Calculated properties

1. GaN (Pbca): r2SCAN B_0 193 GPa [lab value: GaN (hexagonal, P63mc): bulk modulus = 188 GPa]
2. Hf3CO4 (R-3m): r2SCAN B_0 254 GPa
3. wurtzite AlAs: HSE06 computed minimum direct band gap 2.55 eV, computed band-gap energy (incl. SOC) 2.29 eV [lab value: AlAs (zincblende, F-43m): smallest direct gap = 3.03 eV (300 K, excitonic gap, high impurity content, photoluminescence), band gap = 2.13 eV (300 K, indirect)]
4. YInS2 (R-3m): HSE06 computed minimum direct band gap 2.79 eV, calculated density 4.31 g/cm3
5. In2TeS2 (I4_1md), carriers: electrons: PBEsol, with the gap widened to HSE06's high-frequency dielectric constant with the band gap corrected to the HSE06 value 5.2, total (electronic + ionic) dielectric constant with the gap shifted to that of HSE06 8.1
6. BaSnTeIF (P4/nmm): optB86b-vdW formation energy -1.90 eV/atom
7. rhombohedral AlF3, Cl in an interstitial position: the study of a defect (r2SCAN, against HSE06's band edges) defect formation energy at mid-gap under the most favorable growth conditions 5.76 eV, formation energy of interstitial Cl at mid-gap, referenced to elemental Cl 4.56 eV
8. Ca3LaN3 (P63/mmc): r2SCAN calculated density 3.81 g/cm3, energy above the convex hull of competing phases 83 meV/atom, crystal binding energy relative to isolated atoms 4.55 eV/atom
9. Al3RhS6 (R3): r2SCAN shear elastic modulus 62 GPa, modulus of elasticity 157 GPa
10. Cu16Zn8Sn7TaPTe7Se24 (Cm): HSEsol net spin moment 0.00 μB per atom
11. Nb4N5 (I4/m), (001) slab: RPBE DFT (RPBE) adsorption energy for N* 0.82 eV
12. MoOsB4 (Pmma), (001) slab, slab: large: learned potential, on a structure that it relaxed and DFT didn't MLIP adsorption energy of H2O at the MLIP-relaxed geometry, without DFT relaxation -0.59 eV, MLIP adsorption energy of NH3 at the MLIP-relaxed geometry, without DFT relaxation -1.31 eV, adsorption energy of H2O relative to that of NH3 from a machine-learned interatomic potential (geometry optimized with the potential, not with DFT) 0.71 eV
13. rock-salt SrO: r2SCAN+rVV10 net spin moment 0.00 μB per atom
14. In2(CO3)3 (R32): r2SCAN net spin moment 0.00 μB per atom
15. ThCr2Si2-type BaPd2As2: r2SCAN net spin moment 0.00 μB per atom
16. Pd3S (Cmcm), (112) surface: RPBE RPBE E_ads(O2, molecular) -0.56 eV